First-principles data

Pd7Al3 (space group C2/m)
functional: vdW-DF-cx
remark: doubtful: it includes the strain energy of another functional's geometry
formation energy: -0.73 eV/atom

L21 AlCu2Ti
functional: r2SCAN+SOC
density of states within about 0.2 eV of the Fermi level: 0.391 states/eV per atom

Rh2SrBaO6 (space group P3m1), ε_biax = +3.6% in the (0001) plane
functional: r2SCAN meta-GGA
lattice constant a: 5.875 Å
lattice constant c: 5.009 Å
density: 5.840 g/cm³
mean distance to the nearest neighbour: 2.133 Å
shortest distance from Rh to its first shell of neighbours: 2.002 Å
longest distance from Rh to its first shell of neighbours: 2.028 Å

Mn2RuGa (space group P4/mmm), at 8 GPa
functional: r2SCAN meta-GGA
volume: 13.1 Å³/atom

Ni2Y2CGe2 (space group C2/m), under 4 GPa pressure
functional: r2SCAN meta-GGA
lattice constant a: 10.61 Å
lattice constant b: 3.908 Å
lattice constant c: 6.738 Å
density: 6.836 g/cm³
mean distance to the nearest neighbour: 2.161 Å
shortest distance from Ge to its first shell of neighbours: 2.322 Å

HfTe5 (space group Cmcm)
functional: r2SCAN meta-GGA
remark: doubtful: it includes the strain energy of another functional's geometry
formation energy: -0.51 eV/atom

Mg2SeS (space group P-4m2)
functional: GGA-PBEsol
volume: 24.3 Å³/atom

AlTaNi2 (space group P4/mmm)
functional: SevenNet-l3i5 (machine-learned potential)
bulk modulus: 180 GPa